{"compound": "single Ru adatom at the triangular-microfacet B-type step edge of Ru(0001), Ta-substituted at every third edge site", "method": "DFT-PBEsol", "remark": "the added element's arrangement is assumed", "d(Ru)_min at the bottom of the step [angstrom]": 2.46, "Bader atomic charge at the step foot [e]": -0.26, "unsigned Hirshfeld atomic spin moment at the foot of the step [μB]": 0.00}